{"formula": "CuGaBr4", "sg": "C2", "xc": "PBEsol", "volume per atom [A^3/atom]": 29.0}
{"formula": "Nb2S", "sg": "P4/nmm, #129", "xc": "HSE06+D3(BJ)", "volume per atom [A^3/atom]": 15.8}
{"formula": "Sc2Co3Pt", "sg": "R-3m, #166", "xc": "HSE06", "volume per atom [A^3/atom]": 15.3}
{"formula": "Zr5Sn", "sg": "Cmmm, #65", "xc": "r2SCAN+SOC", "volume per atom [A^3/atom]": 22.7}